Calculated properties

Cu3Ti (Fm-3m)
functional: RPA@r2SCAN
ΔHf: -0.05 eV atom⁻¹

BiCa₂LaO₆ (R-3, #148)
functional: r2SCAN
ΔHf: -2.58 eV atom⁻¹

Co₂GeLa₂Si (P4mm, #99)
functional: r2SCAN+rVV10
ΔHf: -0.62 eV atom⁻¹

AsAtS (P2₁/m, #11)
functional: r2SCAN
ΔHf: -0.26 eV atom⁻¹

PdTa (P4/nmm, #129)
functional: SCAN
ΔHf: -0.39 eV atom⁻¹

Li₂NO₄Tl (I-42m, #121)
functional: r2SCAN+D3(BJ)
ΔHf: -0.95 eV atom⁻¹

CoPtW (Imm2, #44)
functional: OFR2
ΔHf: -0.14 eV atom⁻¹

Mo2N (P-31m)
functional: RPA@r2SCAN
ΔHf: -0.26 eV atom⁻¹
experimental value: Mo2N (phase not stated): formation enthalpy -19.5 kcal/mol (298.15 K, combustion calorimetry)

CoBiTe (Pmn21)
functional: WC
remark: doubtful: it includes the strain energy of another functional's geometry
ΔHf: -0.17 eV atom⁻¹

Be₂Mg₂SeTe₃ (P-4m2, #115)
functional: HSE06
ΔHf: -0.76 eV atom⁻¹

Ba₂Pb₃S₆Sn (C2, #5)
functional: LDA
remark: doubtful: it includes the strain energy of another functional's geometry
ΔHf: -1.11 eV atom⁻¹

AgAuNi₈ (P2/m, #10)
functional: LDA
remark: doubtful: it includes the strain energy of another functional's geometry
ΔHf: 0.20 eV atom⁻¹

Al₃CuHf₃Si₂ (P-62m, #189)
functional: r2SCAN
ΔHf: -0.57 eV atom⁻¹

CNbSe₂Ta (C2/m, #12)
functional: LDA
remark: doubtful: it includes the strain energy of another functional's geometry
ΔHf: -0.85 eV atom⁻¹

YPd5Te (P4/mmm)
functional: r2SCAN
ΔHf: -0.65 eV atom⁻¹

HgP₂ (I4₁22, #98)
functional: r2SCAN
ΔHf: 0.03 eV atom⁻¹

AgHg₂InS₄ (I-42m, #121)
functional: SOGGA
ΔHf: -0.28 eV atom⁻¹

As₃GaIn₅Sb₃ (P3m1, #156)
functional: PET-MAD-S 1.6 (machine-learned potential)
ΔHf: -0.27 eV atom⁻¹

ordered Hf₀.₇₅Zr₀.₂₅C (I4/mmm, #139)
functional: PBEsol
ΔHf: -0.99 eV atom⁻¹

Zr2GeAsTe2 (P-4m2)
functional: r2SCAN+rVV10+SOC
ΔHf: -0.96 eV atom⁻¹

BCIn₂Ir₂Ni₄ (I4/mmm, #139)
functional: HSE06
ΔHf: -0.16 eV atom⁻¹

Ni4MgSb (C2/m)
functional: PBEsol
ΔHf: -0.11 eV atom⁻¹

TaZr2 (P6/mmm)
functional: SevenNet-0 (machine-learned potential)
ΔHf: 0.21 eV atom⁻¹

Ba₈Ge₃O₁₆Si (Pm, #6)
functional: r2SCAN+rVV10
ΔHf: -2.92 eV atom⁻¹

AlCu₂GaSe₄ (I-42m, #121)
functional: r2SCAN+D4+SOC
ΔHf: -0.64 eV atom⁻¹

Al₂As₅Ga₂In (Imm2, #44)
functional: r2SCAN
ΔHf: -0.50 eV atom⁻¹

CuInSn (Ima2, #46)
functional: PBEsol
ΔHf: -0.02 eV atom⁻¹

Al₆Ti₂Y (P6/mmm, #191)
functional: r2SCAN+SOC
ΔHf: -0.34 eV atom⁻¹

WSi5C6 (P3m1)
functional: rSCAN
remark: doubtful: it includes the strain energy of another functional's geometry
ΔHf: -0.12 eV atom⁻¹

CuMgP₂Y (P3m1, #156)
functional: r2SCAN+SOC
remark: doubtful: it includes the strain energy of another functional's geometry
ΔHf: -1.07 eV atom⁻¹

ordered Co₅Si₀.₅Ge₀.₅ (Imm2, #44)
functional: MACE-MPA-0 (machine-learned potential)
ΔHf: -0.10 eV atom⁻¹

Au₂P₂S₃Se (Cm, #8)
functional: rVV10
ΔHf: -0.12 eV atom⁻¹